Calculations on wurtzite AlN with In on 4.17% of the cation sites (stress-free, one quasi-random Al46In2N48 cell) with HSE06 yield a stiffened longitudinal acoustic velocity along c of 10.71 km/s.
With optB88-vdW//r²SCAN+rVV10, we obtain for the reaction O-H* + MoCl5 → O-MoCl4* + HCl at a full inhibitor layer of aniline (bound by aniline + OH* → C6H6N* + H2O; 2.3 per nm²), less one molecule per cell, on hydroxylated ZrO₂(1̄11) in the monoclinic phase, with 4.5 bridging OH/nm² (1.33 nm² cell) (remark: not checked against measurements) an energy change of reaction from isolated reactants to adsorbed products of -2.79 eV and a reaction energy including product desorption, relative to the separated reactants of -2.22 eV.
With optB88-vdW//r²SCAN+rVV10, we obtain for the reaction [C4H12NSi]* + Mo(MeCp)(CO)2(NO) → [C4H12NSi]Mo(MeCp)(CO)(NO)* + CO (Mo(MeCp)(CO)2(NO) = dicarbonyl(methylcyclopentadienyl)(nitrosyl)molybdenum) at a full inhibitor layer of bis(dimethylamino)dimethylsilane (bound by SiMe2(NMe2)2 + H* → SiC4H12N* + C2H7N; 1.8 per nm²), less one molecule per cell, on amorphous Al2O3 with 7.2 OH per nm² (1.11 nm² cell) (remark: not checked against measurements; one patch of a glass that a learned potential made; the slab has a lower form) an energy change of reaction from isolated reactants to adsorbed products of 0.35 eV and a reaction energy including product desorption, relative to the separated reactants of 0.62 eV.
With PBE0-D3(BJ)//ωB97X-D3(BJ), we obtain for the gas-phase ion-pair formation e⁻ + CBr2I → CBrI⁺ + Br⁻ + e⁻ (remark: not checked against measurements) a thermochemical threshold at 0 K of 7.63 eV.
Calculations on a slab model of the orthorhombic Pca21 HfO₂ (110) surface (free-standing, 8 cation layers) (polar axis c, with 1 HCl taken up on each face per 36 Å² cell) with PBEsol on r²SCAN+rVV10 geometries (remark: not checked against measurements; sensitive to the arrangement of H) yield an absolute difference in E_vac between the top and bottom surfaces of 0.00 eV.
Calculations on the reaction HfCl4 → HfCl3* + Cl* at a full inhibitor layer of trimethoxy(propyl)silane (bound by Si(nPr)(OMe)3 → SiC6H15O3* + ½ H2; 1.9 per nm²) on bare Ru(0001) (1.57 nm² cell) with optB88-vdW//r²SCAN+rVV10 (remark: not checked against measurements; the inhibitors move aside, over an unknown barrier) yield an energy change of reaction from isolated reactants to adsorbed products of -1.67 eV.
With r²SCAN+rVV10, we obtain for the P21/c monoclinic phase of ZrO₂ with Ti dopants occupying 25% of cation sites (stress-free, one quasi-random Zr24Ti8O64 cell) (remark: not checked against measurements) an average high-frequency dielectric constant ε∞ of 5.30.
With LC-ωPBE, we obtain for a Si dangling bond (backed by three Si, a model of the Pb1 centre) near the interface of SiO₂ on (001)-oriented Si (0.6 Å into the Si from interface 2, total charge 0, reaction: Si• + H2 → Si-H + H) (remark: one path at one site in one model; the same calculation in HSE06 missed its lab check) an energy change from the isolated neutral dangling bond and gaseous H₂ to the initial state of 0.15 eV, a transition-state energy relative to the isolated neutral dangling bond and gas-phase H₂ of 1.14 eV and a reaction energy from isolated reactants to isolated products of 0.93 eV.
Calculations on decomposition of adsorbed Si(CH₃)₂(CHCH₂) to adsorbed Si(CH₃)₂ and adsorbed CH₂CH on the Cu(111) surface with RPBE//rev-vdW-DF2 (remark: not checked against measurements) yield a ΔE_rxn (species adsorbed separately) of 0.88 eV.
Calculations on an In atom (bonded to 5 O; 2.60 Å from the defect) at interstitial H (charge -1; as a hydroxyl; nearest metals In at 2.6 Å, In at 2.7 Å, In at 3.0 Å, In at 3.2 Å and In at 3.2 Å) in In₂O₃ in the amorphous state with r²SCAN (remark: not checked against measurements; a learned potential made the glass; it may ionize in a larger cell; metals trap two of the electrons, and in HSE06 such forms are almost never as stable as charge +1; includes a lasting rearrangement of the glass; without the cell's charged background, about 0.2 eV higher per unit of positive charge; with the core hole its sign may differ) yield an In 1s binding energy shift in the initial-state approximation, relative to the In mean in the pristine film of 0.28 eV and a defect-induced initial-state shift in the In 1s binding energy of the same atom of 0.55 eV.
Calculations on SiH2Cl2 adsorbed on amorphous Si3N4 with 4.3 NH2 and 4.3 NH per nm² (coverage 0.86 per nm², intact) with r²SCAN+rVV10 (remark: one small patch, and a learned potential made the glass; the surface is metastable, as it has a lower form) yield an E_def,surf of 0.24 eV, a deformation energy of the adsorbate of 0.94 eV, an interaction energy of the deformed adsorbate and surface of -2.08 eV, an Ec^nl contribution to E_ads of -0.34 eV, a ΔZPE_ads of 0.04 eV and a highest adsorbate harmonic frequency of 2298 1/cm.
With scalar-relativistic PBE0, we obtain for a pair of neutral C and Os atoms in vacuum (lowest electronic state found, relative to the separate atoms) (remark: not checked against measurements) an interaction potential at an internuclear distance of 0.5 Å of 691.5 eV, an interaction potential at an internuclear distance of 0.6 Å of 382.4 eV and an interaction potential at an internuclear distance of 0.7 Å of 216.8 eV.
Calculations on the reaction Ru(tmm)(CO)3 → Ru(CO)3* + tmm* (Ru(tmm)(CO)3 = tricarbonyl(trimethylenemethane)ruthenium) on bare W(110) (1.13 nm² cell, gas at 10 Pa) with transition-state theory on r²SCAN+rVV10 (remark: this method missed its lab check on sticking probabilities; a higher saddle may lie on the way; the adsorbed molecule has a nearly broken bond; the product can fall back, so it assumes a further step that takes 1 s; with estimated vibrations) yield a log10 of the site-normalized net reaction rate in s⁻¹ at 150 °C, with competing channels neglected of 0.8, a log10 of the site-normalized net reaction rate in s⁻¹ at 250 °C, with competing channels neglected of 2.9, a log10 of the site-normalized net reaction rate in s⁻¹ at 350 °C, with competing channels neglected of 2.6 and a log10 of the site-normalized net reaction rate in s⁻¹ at 450 °C, with competing channels neglected of 2.3.
With HSE06, we obtain for ZnO (wurtzite), Li content 8.33% and B content 8.33% of cation sites (stress-free, one quasi-random Zn40Li4B4O48 cell, single domain) (remark: not checked against measurements) an elastic modulus C11 of 165 GPa, an elastic modulus C12 of 84 GPa, an elastic modulus C13 of 79 GPa, an elastic modulus C33 of 188 GPa and an elastic modulus C44 of 41 GPa.
With ωB97M(2)//PBE0-D3(BJ), we obtain for the gas-phase reaction SbI3 + H2O → SbI2(OH) + HI (remark: not checked against measurements; the barrier from the reactants' complex may be much higher) a HTS − ΣH(separated reactants) at 298 K, one step of 65.3 kJ/mol.
Calculations on the step NH* + O* → OH* + N* on the (0001) facet of Co with rev-vdW-DF2 (remark: not checked against measurements) yield a ΔE_rxn (species adsorbed separately) of 0.37 eV.